DFT results

LaPd2 (Cmcm) was studied in r2SCAN, where its magnetic moment equals 0.00 Bohr magnetons per atom.
Within r2SCAN, Ca4GdSe5 (I4/mmm, No. 139) is found to have a magnetic moment of 0.00 Bohr magnetons per atom.